First-principles data

r²SCAN predicts that a neutral P-on-Al antisite defect in ordered In1.5Al0.5NP (space group Pmm2) (relative to the pure elements, supercell of 32 atoms) has an E_form of 1.8 eV.
DFT-LDA predicts that a neutral I-on-Cu antisite defect in a sheet of CuI (I-rich case, periodic cell with 36 atoms) (remark: doubtful: it includes the strain energy of another functional's geometry) has an E_form of -0.4 eV.
r2SCAN+rVV10 predicts that a neutral P monovacancy (site 5 of 6) in GaAl4B3P8 (space group Cm) (relative to the pure elements, supercell of 32 atoms) has an E_form of 2.4 eV.
BEEF-vdW predicts that a neutral O monovacancy (site 4 of 7) in MgCd2Zn4O7 (space group Cm) (relative to the pure elements, supercell of 42 atoms) (remark: doubtful: it includes the strain energy of another functional's geometry) has an E_form of 3.6 eV.
r2SCAN+SOC predicts that a neutral Pt vacancy in CaLa2Pt2 (space group P4/mbm) (30-atom cell, from the pure elements) (remark: doubtful: it includes the strain energy of another functional's geometry) has an E_form of 2.5 eV.
GGA-PBEsol predicts that neutral H at an interstitial site in Nb14RuPt (space group Cmmm) (relative to the pure elements, supercell of 32 atoms) has an E_form of -0.4 eV.
GGA-PBEsol predicts that a neutral Si-on-Sn antisite defect in ordered Sn0.125Ge0.625Si0.25 (space group Pm) (relative to the pure elements, supercell of 32 atoms) has an E_form of -0.3 eV.
SevenNet-0 (machine-learned potential) gives a neutral Eu monovacancy in Eu3B2O6 (space group R-3c) (relative to the pure elements, supercell of 44 atoms) an E_form of 1.5 eV.
PET-OMAD-S (machine-learned potential) gives a neutral Pt-on-Ge antisite defect in Zr2PtGe2 (space group P4/mbm) (relative to the pure elements, supercell of 30 atoms) an E_form of -0.2 eV.
r²SCAN predicts that a neutral Bi vacancy in Sr3Bi2 (space group R-3c) (30-atom cell, Bi-rich) has an E_form of 3.5 eV.
HSE06+D3(BJ) gives a neutral Y monovacancy (9-fold site) in Y2I3 (space group C2/m) (I-rich case, periodic cell with 30 atoms) (remark: doubtful: it includes the strain energy of another functional's geometry) an E_form of -1.7 eV.
rMS-RPBEl gives a neutral Pd vacancy (site 4 of 4) in Zr2Pd9Cu (space group P4/mmm) (24-atom cell, from the pure elements) (remark: doubtful: it includes the strain energy of another functional's geometry) an E_form of 1.8 eV.
HSE predicts that a neutral Ti vacancy (next to 8 Al and 4 Ti) in Ti3AgAl4 (space group P2/m) (32-atom cell, from the pure elements) (remark: doubtful: it includes the strain energy of another functional's geometry) has an E_form of 1.9 eV.
GGA-PBEsol predicts that a neutral Sc self-interstitial in Sc3InO2 (space group Pmmn) (relative to the pure elements, supercell of 24 atoms) has an E_form of 3.6 eV.
rVV10 gives a neutral Ta-on-Zr antisite defect in ZrTaS2Te2 (space group P3m1) (relative to the pure elements, supercell of 24 atoms) an E_form of 1.7 eV.
SevenNet-0 (machine-learned potential) predicts that a neutral Ga monovacancy (site 4 of 5) in Ga5Al2Sb7 (space group R3m) (relative to the pure elements, supercell of 42 atoms) has an E_form of 1.3 eV.